Computed values

An F atom (in F5W; bonded to W, and to Hf of the surface; F-W 1.98 Å, F-surface Hf 2.17 Å) of the adsorbed product of the step WF6 → WF5* + F* on pristine monoclinic HfO2(-111) (coverage 0.76 per nm²) was studied in r²SCAN+rVV10 (remark: the product may have lower forms), where its height relative to the topmost heavy atom of the surface before adsorption equals 1.0 Å.